Computed values

compound  space group  method  remark  result
trigonal Sr3Li2Mg2P4  No. 164  r²SCAN  -  volume 23 Å³ per atom
RbKTe5  Cm  r²SCAN  -  mean electron effective mass 0.20 electron masses
orthorhombic indium tantalate  No. 65  WC  -  calculated band gap 2.5 eV
tetragonal ZnHfN2  No. 122  GGA-PBEsol  doubtful: two programs disagree under PBEsol; without LO-TO splitting  highest zone-center phonon frequency 742 cm⁻¹